We ran DFT-r2SCAN on MgGa2Te4 (I-42m) and found that its electron effective mass is 0.14 m0.

When La4Al3GaO12 (P-1) is calculated with DFT-HSE06, the electron effective mass is 0.67 m0.

We ran PBEsol+D3(BJ) on Ge3Se12SiSn2 (P1) and found that its electron effective mass is 0.34 m0.

When Ba3F8Ra (Pm-3m) is calculated with DFT-PBEsol, the electron effective mass is 0.47 m0.